| Compound | Space group | Case | Theory | Volume [Å3/atom] |
|---|---|---|---|---|
| PdAu3 | I4/mmm, No. 139 | uniaxial [001] strain of +0.75% | GGA-PBEsol | 16.3 |